{"formula": "a-InGaZnO (In:Ga:Zn = 5:1:3)", "case": "Ga atom (bonded to 4 O; 3.18 Å from the defect) at an O vacancy holding one H (charge +1; as H on metal; the missing O was bonded to 1 Ga and 2 Zn; nearest metals Ga at 1.9 Å, Zn at 2.0 Å, Zn at 2.3 Å, In at 3.0 Å and Ga at 3.4 Å)", "xc": "r²SCAN", "remark": "not checked against measurements; a learned potential made the glass; without the cell's charged background, about 0.2 eV higher per unit of positive charge; with the core hole its sign may differ", "initial-state chemical shift of the Ga 1s binding energy from its mean in the defect-free film [eV]": 0.62, "defect-induced initial-state shift in the Ga 1s binding energy of the same atom [eV]": 0.02}
{"formula": "amorphous InGaZnO4 (cooled at 270 K/ps)", "case": "Ga atom (bonded to 4 O; 3.71 Å from the defect) at interstitial H (charge -1; as a hydroxyl; nearest metals Zn at 2.4 Å, Ga at 2.4 Å, Ga at 2.5 Å, In at 2.7 Å and Zn at 2.7 Å)", "xc": "r²SCAN", "remark": "not checked against measurements; a learned potential made the glass; the structure isn't a minimum in HSE06; it may ionize in a larger cell; metals trap two of the electrons, and in HSE06 such forms are almost never as stable as charge +1; without the cell's charged background, about 0.2 eV higher per unit of positive charge; with the core hole its sign may differ", "initial-state chemical shift of the Ga 1s binding energy from its mean in the defect-free film [eV]": -0.23, "defect-induced initial-state shift in the Ga 1s binding energy of the same atom [eV]": -0.03}
{"formula": "amorphous In-Ga-Zn oxide (In:Ga:Zn = 1:3:2)", "case": "Ga atom (bonded to 4 O; 2.64 Å from the defect) at an O vacancy (charge +2; the missing O was bonded to 1 In and 3 Ga; nearest metals Ga at 2.2 Å, In at 2.3 Å, Ga at 2.5 Å, Ga at 2.6 Å and Ga at 3.0 Å)", "xc": "r²SCAN", "remark": "not checked against measurements; a learned potential made the glass; without the cell's charged background, about 0.2 eV higher per unit of positive charge; with the core hole its sign may differ", "initial-state chemical shift of the Ga 1s binding energy from its mean in the defect-free film [eV]": 0.23, "defect-induced initial-state shift in the Ga 1s binding energy of the same atom [eV]": 0.29}
{"formula": "a-InGaO (In:Ga = 1:1)", "case": "Ga atom (bonded to 5 O; 2.95 Å from the defect) at interstitial H (charge +1; as a hydroxyl; nearest metals In at 2.7 Å, In at 2.7 Å, In at 2.9 Å, Ga at 2.9 Å and In at 3.0 Å)", "xc": "r²SCAN", "remark": "not checked against measurements; a learned potential made the glass; without the cell's charged background, about 0.2 eV higher per unit of positive charge; with the core hole its sign may differ", "initial-state chemical shift of the Ga 1s binding energy from its mean in the defect-free film [eV]": -0.20, "defect-induced initial-state shift in the Ga 1s binding energy of the same atom [eV]": 0.08}
{"formula": "a-GaZnO (Ga:Zn = 2:1)", "case": "Ga atom (bonded to 4 O; 3.55 Å from the defect) (the higher in shift of 2 such) at an O vacancy holding two H (charge +2; as one H on metal and a hydroxyl; the missing O was bonded to 3 Ga; nearest metals Ga at 1.6 Å, Ga at 2.0 Å, Ga at 2.3 Å, Zn at 3.1 Å and Ga at 3.2 Å)", "xc": "r²SCAN", "remark": "not checked against measurements; a learned potential made the glass; without the cell's charged background, about 0.2 eV higher per unit of positive charge; with the core hole its sign may differ", "initial-state chemical shift of the Ga 1s binding energy from its mean in the defect-free film [eV]": 0.73, "defect-induced initial-state shift in the Ga 1s binding energy of the same atom [eV]": 0.17}
{"formula": "amorphous In-Ga oxide (In:Ga = 1:2)", "case": "Ga atom (bonded to 6 O; to 5 O without the defect; 3.19 Å from the defect) at interstitial H (charge -1; as a hydroxyl; nearest metals Ga at 2.3 Å, Ga at 2.5 Å, In at 2.7 Å, Ga at 2.9 Å and In at 3.1 Å)", "xc": "r²SCAN", "remark": "not checked against measurements; a learned potential made the glass; metals trap two of the electrons, and in HSE06 such forms are almost never as stable as charge +1; without the cell's charged background, about 0.2 eV higher per unit of positive charge; with the core hole its sign may differ", "initial-state chemical shift of the Ga 1s binding energy from its mean in the defect-free film [eV]": -0.57, "defect-induced initial-state shift in the Ga 1s binding energy of the same atom [eV]": 0.09}
{"formula": "a-InGaZnO (In:Ga:Zn = 3:2:1)", "case": "Ga atom (bonded to 4 O; 2.60 Å from the defect) at an O vacancy (charge +2; the missing O was bonded to 2 In and 1 Ga; nearest metals In at 2.0 Å, In at 2.4 Å, Ga at 2.6 Å, Ga at 3.0 Å and Ga at 3.4 Å)", "xc": "r²SCAN", "remark": "not checked against measurements; a learned potential made the glass; without the cell's charged background, about 0.2 eV higher per unit of positive charge; with the core hole its sign may differ", "initial-state chemical shift of the Ga 1s binding energy from its mean in the defect-free film [eV]": 0.14, "defect-induced initial-state shift in the Ga 1s binding energy of the same atom [eV]": 0.24}
{"formula": "amorphous Ga2O3", "case": "Ga atom (bonded to 4 O; 3.45 Å from the defect) at an O vacancy holding one H (charge -1; as H on metal; the missing O was bonded to 3 Ga; nearest metals Ga at 1.5 Å, Ga at 1.7 Å, Ga at 2.2 Å, Ga at 2.9 Å and Ga at 3.4 Å)", "xc": "r²SCAN", "remark": "not checked against measurements; a learned potential made the glass; metals trap two of the electrons, and in HSE06 such forms are almost never as stable as charge +1; includes a lasting rearrangement of the glass; without the cell's charged background, about 0.2 eV higher per unit of positive charge; with the core hole its sign may differ", "initial-state chemical shift of the Ga 1s binding energy from its mean in the defect-free film [eV]": -0.22, "defect-induced initial-state shift in the Ga 1s binding energy of the same atom [eV]": -0.35}
{"formula": "a-InGaZnO (In:Ga:Zn = 1:1:2)", "case": "Ga atom (bonded to 4 O; 2.47 Å from the defect) at interstitial H (charge +1; as a hydroxyl; nearest metals Zn at 2.2 Å, Zn at 2.4 Å, Zn at 2.5 Å, Ga at 2.5 Å and In at 2.7 Å)", "xc": "r²SCAN", "remark": "not checked against measurements; a learned potential made the glass; without the cell's charged background, about 0.2 eV higher per unit of positive charge; with the core hole its sign may differ", "initial-state chemical shift of the Ga 1s binding energy from its mean in the defect-free film [eV]": 0.08, "defect-induced initial-state shift in the Ga 1s binding energy of the same atom [eV]": 0.08}
{"formula": "a-InGaZnO (In:Ga:Zn = 1:4:1)", "case": "Ga atom (bonded to 5 O; 3.04 Å from the defect) at an O vacancy holding two H (charge 0; as two H on metals; the missing O was bonded to 1 In and 2 Ga; nearest metals Ga at 2.1 Å, Ga at 2.4 Å, In at 2.5 Å, Ga at 2.9 Å and Ga at 3.3 Å)", "xc": "r²SCAN", "remark": "not checked against measurements; a learned potential made the glass; with the core hole its sign may differ", "initial-state chemical shift of the Ga 1s binding energy from its mean in the defect-free film [eV]": -0.34, "defect-induced initial-state shift in the Ga 1s binding energy of the same atom [eV]": 0.08}
{"formula": "a-InGaZnO (In:Ga:Zn = 2:1:3)", "case": "Ga atom (bonded to 4 O; to 5 O without the defect; 2.29 Å from the defect) at an O vacancy holding one H (charge +1; as H on metal; the missing O was bonded to 2 In, 1 Ga and 1 Zn; nearest metals In at 2.1 Å, In at 2.3 Å, Ga at 2.3 Å, Zn at 3.0 Å and Zn at 3.4 Å)", "xc": "r²SCAN", "remark": "not checked against measurements; a learned potential made the glass; without the cell's charged background, about 0.2 eV higher per unit of positive charge; with the core hole its sign may differ", "initial-state chemical shift of the Ga 1s binding energy from its mean in the defect-free film [eV]": 0.06, "defect-induced initial-state shift in the Ga 1s binding energy of the same atom [eV]": 0.22}
{"formula": "a-InGaO (In:Ga = 1:5)", "case": "Ga atom (bonded to 5 O; 2.55 Å from the defect) at interstitial H (charge +1; as a hydroxyl; nearest metals Ga at 2.3 Å, Ga at 2.6 Å, Ga at 2.6 Å, Ga at 2.7 Å and Ga at 2.9 Å)", "xc": "r²SCAN", "remark": "not checked against measurements; a learned potential made the glass; without the cell's charged background, about 0.2 eV higher per unit of positive charge; with the core hole its sign may differ", "initial-state chemical shift of the Ga 1s binding energy from its mean in the defect-free film [eV]": -0.01, "defect-induced initial-state shift in the Ga 1s binding energy of the same atom [eV]": 0.13}
{"formula": "a-InGaZnO (In:Ga:Zn = 1:2:1)", "case": "Ga atom (bonded to 4 O; 3.19 Å from the defect) at interstitial H (charge -1; as a hydroxyl; nearest metals Zn at 2.5 Å, Zn at 2.5 Å, Zn at 2.5 Å, Ga at 3.2 Å and Ga at 3.2 Å)", "xc": "r²SCAN", "remark": "not checked against measurements; a learned potential made the glass; metals trap two of the electrons, and in HSE06 such forms are almost never as stable as charge +1; includes a lasting rearrangement of the glass; without the cell's charged background, about 0.2 eV higher per unit of positive charge; with the core hole its sign may differ", "initial-state chemical shift of the Ga 1s binding energy from its mean in the defect-free film [eV]": 0.23, "defect-induced initial-state shift in the Ga 1s binding energy of the same atom [eV]": 0.06}
{"formula": "amorphous In-Ga-Zn oxide (In:Ga:Zn = 3:1:1)", "case": "Ga atom (neighbours O at 1.84, 1.87, 1.87, 1.98 and 2.20 Å; nearest metal Ga at 2.96 Å), defect-free, quenched sample 2", "xc": "r²SCAN", "remark": "not checked against measurements; a learned potential made the glass", "initial-state chemical shift of the Ga 1s binding energy from its mean in the defect-free film [eV]": 0.12}
{"formula": "a-GaZnO (Ga:Zn = 5:1)", "case": "Ga atom (neighbours O at 1.85, 1.88, 1.89, 1.93 and 2.26 Å; nearest metal Ga at 3.08 Å; 3.48 Å from the defect) at interstitial H (charge +1; as a hydroxyl; nearest metals Ga at 2.3 Å, Ga at 2.4 Å, Zn at 2.4 Å, Ga at 2.7 Å and Ga at 2.8 Å)", "xc": "r²SCAN", "remark": "not checked against measurements; a learned potential made the glass; without the cell's charged background, about 0.2 eV higher per unit of positive charge; with the core hole its sign may differ", "initial-state chemical shift of the Ga 1s binding energy from its mean in the defect-free film [eV]": -0.09, "defect-induced initial-state shift in the Ga 1s binding energy of the same atom [eV]": -0.36}